Simulation summary

* Zr₂Al₂O₇ (amorphous), reaction Zr-O + HCl → Zr-Cl + H-O of one molecule with one Zr-O bond, one representative site: d(Zr–O) = 2.32 Å, attacked Zr neighbors 8 O, leaving O neighbors 2 Al + 2 Zr, ∠Zr–O–X = 95°, 97°, 107° from this bond: PBE0-D3(BJ) on r²SCAN+rVV10 geometries (remark: the same calculation in r2SCAN+rVV10 missed its lab check on reaction energies; a learned potential made the glass; other bonds change too; the search is unsure in glasses with a metal; the molecule falls apart with no barrier; the attacked bond doesn't fully break) ΔrE relative to the infinitely separated molecule and glass, negative if exoergic 1.62 eV
* reaction Hf(NH3)CpCl2* → Hf(HCl)(NH2)CpCl* on Hf/N-terminated HfN(100): r²SCAN+rVV10//rev-vdW-DF2 (remark: this method puts whole depositions too far uphill) reaction energy for separately adsorbed reactants and products 1.10 eV
* reaction Ir(hfac)(CO)2* → Ir(CF3C(O)CC(CF3)O)(CO)2* + H* on Ir(100), hfac: hexafluoroacetylacetonate: rev-vdW-DF2 (remark: this method puts whole depositions too far uphill) reaction energy for separately adsorbed reactants and products -0.43 eV
* surface reaction CH₄(ads) → CH₃(ads) + H(ads) on Al/Co-terminated CoAl(110) initially covered with AlCl at 4.4 per nm², simulation cell of 0.91 nm² in the surface plane: optB88-vdW//rev-vdW-DF2 (remark: not checked against measurements; the program warned about an electronic state) reaction energy for separately adsorbed reactants and products -0.10 eV
* SiHCl₃* → SiHCl₂* + Cl* elementary reaction on Si-terminated PtSi ((011) facet, axes b < a < c) with an Pt precoverage of 17.7 per nm², simulation cell of 1.58 nm² in the surface plane: optB88-vdW//rev-vdW-DF2 (remark: not checked against measurements; an adsorbed state may be short-lived; it may split as it lands) reaction energy for separately adsorbed reactants and products -0.79 eV
* HfF₄ (100), ligand transfer F* + HCOOH → HCOO* + HF, which hands HCOO to a top Hf atom (originally bonded to 6 F), lateral cell area of 1.52 nm²: rev-vdW-DF2//r²SCAN+rVV10 (remark: not checked against measurements; the product has a lower form) E_rxn, isolated reactants to isolated products 0.19 eV, desorption energy of the gaseous reaction product 0.99 eV
* the reaction Al(C2H5)3Cl* → Al(C2H5)2Cl* + C2H5* on Al/Ru-terminated RuAl(110): r²SCAN+rVV10//rev-vdW-DF2 (remark: this method puts whole depositions too far uphill; a bond is so stretched that an adsorbate may be little more than its pieces; the slab's lower magnetic state isn't used) reaction energy for separately adsorbed reactants and products -1.59 eV
* *Ni(C₂H₅)Cl → *NiCl + *C₂H₅ on the Al-terminated (101̄1) facet of Ni₂Al₃: optB88-vdW//rev-vdW-DF2 (remark: this method puts whole depositions too far uphill) reaction energy for separately adsorbed reactants and products -0.40 eV
* reaction Sc(Cp)* → Sc(cyclo[CCHCHCHCH])* + H* on Al/Sc-terminated Al3Sc(111) precovered with 6.9 Sc per nm², simulation cell of 1.16 nm² in the surface plane: r²SCAN+rVV10//rev-vdW-DF2 (remark: this method puts whole depositions too far uphill; may include the slab's own magnetism; the program warned about an electronic state) reaction energy for separately adsorbed reactants and products -0.92 eV
* elementary step AlHBr* → AlBr* + H* on D0₂₃-type ZrAl₃(110) with Al termination: r²SCAN+rVV10//rev-vdW-DF2 (remark: this method puts whole depositions too far uphill) reaction energy for separately adsorbed reactants and products 0.04 eV
* C(110):H diamond, reaction H* + H* → H2(g) (recombinative desorption) at two bonded surface atoms (C-H and C-H), 1.07 nm² slab cell: rev-vdW-DF2//r²SCAN+rVV10 (remark: not checked against measurements) reaction energy to the separated products 3.26 eV, ΔE_rxn (adsorbed products, before desorption) 3.19 eV, energy cost of desorbing the gaseous product from the surface 0.07 eV
* reaction Rh(cyclo[CH2CH2CHCHCH2CHCHCH])(Cp)* → Rh(Cp)* + cyclo[CH2CH2CHCHCH2CHCHCH]* on Rh(100): optB88-vdW//rev-vdW-DF2 (remark: this method puts whole depositions too far uphill; an adsorbate's ring lies on the surface, and has nearly left its metal) reaction energy for separately adsorbed reactants and products -0.67 eV
* SiI₂OCH₃(ads) → SiIOCH₃(ads) + I(ads) on clean Si-terminated ZrSi₂(021), axes c < a < b: RPBE//rev-vdW-DF2 (remark: not checked against measurements) reaction energy for separately adsorbed reactants and products -0.73 eV
* surface reaction Mo(NH₂)(HI)I₂(ads) → Mo(NH₂)I₂(ads) + HI(ads) on Mo/N-terminated β-Mo₂N(001): rev-vdW-DF2 (remark: this method puts whole depositions too far uphill; close to its periodic image, so may depend on the cell's size; the program warned about an electronic state) reaction energy for separately adsorbed reactants and products -0.32 eV
* elementary step SiFCH₃* → CH₃* + SiF* on CoSi₂(110) with mixed Co/Si termination: rev-vdW-DF2 (remark: not checked against measurements) reaction energy for separately adsorbed reactants and products -0.13 eV
* surface decomposition of CH₂C(CH₂)NH₂* to CH₂C(CH₂)NH* + H* on the Al termination of NiAl(100): rev-vdW-DF2 (remark: not checked against measurements) reaction energy for separately adsorbed reactants and products -1.07 eV
* otherwise clean InSb(110), reaction H* + H* → H2(g) (recombinative desorption) at two top atoms that face each other across a trough (In-H and Sb-H), 1.80 nm² cell: HSE06-D3(BJ)//r²SCAN+rVV10 (remark: not checked against measurements) reaction energy to the separated products -0.59 eV, ΔE_rxn (adsorbed products, before desorption) -0.69 eV, energy cost of desorbing the gaseous product from the surface 0.10 eV
* surface reaction AlH(CH₃)₂I* → Al(CH₃)₂I* + H* over θ-CuAl₂(101) (Al/Cu termination): optB88-vdW//rev-vdW-DF2 (remark: this method puts whole depositions too far uphill; a bond is so stretched that an adsorbate may be little more than its pieces; an adsorbate has partly split) reaction energy for separately adsorbed reactants and products 0.02 eV
* Si₀.₅Ge₀.₅(100)-2×1 with one Cl saturating the dangling bond of each dimer atom, etch step (*Ge)SiCl3 + *Ge-Cl → *Ge + *Ge + SiCl4(g) (SiCl4 leaving, with a neighbour's Cl; once the site has reacted with 2 Cl2), at the Si that starts bonded to Cl at 2.07, Cl at 2.07, Cl at 2.08, Cl at 2.68 and Ge at 2.55 Å, whose 2.55 Å bond breaks, 1.22 nm² cell: rev-vdW-DF2//r²SCAN+rVV10 (remark: r2SCAN+rVV10 missed its lab check on desorption; includes the strain of a crowded layer; may include the relief of strain in an etched pit; one random arrangement of the alloy) reaction energy to separated products -1.63 eV, energy required to desorb the volatile reaction product 0.32 eV
* the reaction SiH2Cl2* → SiHCl2* + H* on Si-terminated NiSi2(111) precovered with 1.7 PF3 per nm², 1.15 nm² cell: r²SCAN+rVV10//rev-vdW-DF2 (remark: not checked against measurements; an adsorbed state may be short-lived) reaction energy for separately adsorbed reactants and products -1.10 eV
* the reaction Pt(acac)2* + O* → Pt(acac)* + CH3C(O)2CHC(CH3)O* on Pt(111), acac: acetylacetonate: RPBE//rev-vdW-DF2 (remark: this method puts whole depositions too far uphill) reaction energy for separately adsorbed reactants and products -0.24 eV
* amorphous Ta₂O₅ with a surface OH concentration of 4.7 per nm², reaction O-Zr(NEtMe)3* + H2O → O-Zr(NEtMe)2(OH)* + HNEtMe (co-reactant's ligand exchange; following O-H* + Zr(NEtMe)4 → O-Zr(NEtMe)3* + HNEtMe; the grafted Zr is bonded to one O and one OH of the surface), 1.27 nm² slab cell: RPBE//r²SCAN+rVV10 (remark: not checked against measurements; one patch of a glass that a learned potential made; other bonds change too) energy of reaction between isolated reactants and isolated products -1.02 eV, ΔE_rxn from the separated reactants to the adsorbed products, prior to desorption -0.80 eV, energy cost of desorbing the gaseous product from the surface -0.22 eV
* surface decomposition of SiBr₂I* to SiBr₂* + I* on the Si termination of Mo₅Si₃(110): rev-vdW-DF2 (remark: not checked against measurements) reaction energy for separately adsorbed reactants and products -1.03 eV
* surface reaction SiH₂I₂(ads) → SiH₂I(ads) + I(ads) on Co/Si-terminated CoSi(100) initially covered with PF₃ at 4.3 per nm², simulation cell of 1.17 nm² in the surface plane: r²SCAN+rVV10//rev-vdW-DF2 (remark: not checked against measurements; the slab's lower magnetic state isn't used) reaction energy for separately adsorbed reactants and products -0.84 eV